Calculated properties

[DD-RSH-CAM] α-AlF3 in R-3c, F-site O, 1-in-24 replacement (remark: doubtful): calculated maximum bandgap in the neighbourhood of the Fermi energy = 9.938 eV; vs observed: undoped AlF3 (R-3c): band gap 11.0 eV (approximate value)
[SCAN] In2NbVO8 in I-4: cell volume per atom = 11.2 Å3/atom
[GGA-PBEsol] matlockite-type EuOCl, neutral Li in an interstitial position, supercell size: 24 atoms: largest atomic shift in the host crystal = 0.062 angstrom
[GFN1-xTB (tight binding)] Ti3VMoC5 in Cm: incompressibility = 258 GPa
[GGA-PBEsol] (1 0 0) CaIrFeGe2 surface in I-4m2, thickness t = 6.1 Å: magnetization M = 0.44 Bohr magnetons per atom
[MACE-MPA-0 (machine-learned potential)] Co2Cu5 in R-3m: cell volume per atom = 11.7 Å3/atom
[mBEEF] hexagonal perovskite Ba5Ta4O15, Ta-site Cd (3-fold site), 1-in-4 replacement: net magnetic moment of the simulation cell (spin only) = 3.003 μ_B, largest single-site spin moment (m_max) = 0.853 μ_B
[SevenNet-0 (machine-learned potential)] Na2LiTlCl6 in R3, Na-site Pb (site 1 of 2), 1-in-6 replacement: substitution energy E_sub = 0.46 eV
[MS-B86bl] Sc8P3S4 in C2/m, neutral S vacancy (site 2 of 3), supercell size: 30 atoms: density of states N(E) averaged over approximately E_F ± 0.4 eV = 0.446 states/eV per atom
[rev-vdW-DF2] (1 0 0) ScTiP surface in P4/nmm, thickness t = 13.0 Å: WF = 3.92 eV
[r2SCAN meta-GGA] Sc2HfIn3 in P4/mmm, neutral In vacancy (next to 4 In and 8 Sc), 24-atom supercell, elemental reference states: ΔE_f = 2.31 eV
[HSE06 hybrid DFT] (1 1 0) Sc2RhPd surface in P4/mmm, thickness t = 11.3 Å (remark: doubtful: it includes the strain energy of another functional's geometry): E_surf = 1.43 J/m²
[PBEsol+DMFT] MnCO3 in P2/c (remark: not the ground state): largest long-lived d-shell local moment in the paramagnetic state = 4.861 μ_B, highest instantaneous on-site magnetic moment of the d electrons = 4.875 μ_B
[r2SCAN meta-GGA] W2Mo in C2/m, W-site Ta (next to 6 Mo and 2 W), 1-in-16 replacement: density of states N(E) averaged over approximately E_F ± 0.4 eV = 0.441 states/eV per atom
[GGA-PBEsol] Y6AsN2S2 in C2/m, (110) surface, 10.6 Å film: WF = 2.76 eV
[r2SCAN meta-GGA] KCrS2 in P-3m1, (11-20) surface, 5.4 Å film: calculated bandgap energy = 0.57 eV